| formula | symmetry | system | functional | remark | surface formation energy [J m⁻²] |
|---|---|---|---|---|---|
| Mg<sub>2</sub>Zn<sub>3</sub>S<sub>5</sub> | R3m | (11-20) slab, 7.7 Å thick layer | r2SCAN meta-GGA | doubtful: it includes the strain energy of another functional's geometry | 0.56 |
| Ni<sub>2</sub>MnIn | Fm-3m | (110) slab, 8.6 Å thick layer | DFT (PBE) | - | 1.30 |
| Li<sub>2</sub>ClBr | P3m1 | (11-20) slab, 16.0 Å thick layer | MS2 | doubtful: it includes the strain energy of another functional's geometry | 0.20 |
| HfTi3N2 | Amm2 | (010) surface, 3.5 Å film | DFT (PBE) | doubtful: it includes the strain energy of another functional's geometry | 2.25 |
| LaNiBN | P4/nmm | (001) surface, 14.7 Å film | vdW-DF2 | doubtful: it includes the strain energy of another functional's geometry | 0.83 |
| Co<sub>2</sub>FeSi | Fm-3m | (110) slab, 3.9 Å thick layer | r2SCAN meta-GGA | doubtful: it includes the strain energy of another functional's geometry | 2.32 |
| HfTa<sub>2</sub>C<sub>3</sub> | Cmcm | (001) slab, 9.0 Å thick layer | DFT (PBEsol) | - | 1.75 |
| β-Ga<sub>2</sub>O<sub>3</sub> | C2/m | (110) slab, 9.0 Å thick layer | PET-MAD-S 1.6 (machine-learned potential) | - | 1.69 |
| MgZn<sub>2</sub>S<sub>2</sub>Se | P3m1 | (11-20) slab, 7.9 Å thick layer | DFT (PBE) | - | 0.35 |
| EuGe2-type CaSi<sub>2</sub> | - | (11-20) slab, 7.8 Å thick layer | DFT-LDA | doubtful: it includes the strain energy of another functional's geometry | 1.10 |
| TiPdSi<sub>2</sub> | Pmc2<sub>1</sub> | (010) slab, 14.4 Å thick layer | DFT (PBE) | - | 1.29 |
| Cd<sub>2</sub>ZnSeTe<sub>2</sub> | Imm2 | (010) slab, 4.3 Å thick layer | DFT (PBEsol) | doubtful: it includes the strain energy of another functional's geometry | 0.27 |
| iridarsenite (IrAs2) | P21/c | (001) surface, 8.5 Å film | DFT (PBE) | doubtful: it includes the strain energy of another functional's geometry | 1.22 |
| alpha-GeTe | R3m | (11-20) surface, 10.4 Å film | DFT (PBE) | doubtful: it includes the strain energy of another functional's geometry | 0.28 |
| CuZnS<sub>2</sub> | P3m1 | (11-20) slab, 5.6 Å thick layer | PET-MAD-S 1.6 (machine-learned potential) | - | 0.57 |
| CoAs | Pnma | (010) slab, 7.0 Å thick layer | r2SCAN+rVV10 | doubtful: it includes the strain energy of another functional's geometry | 1.58 |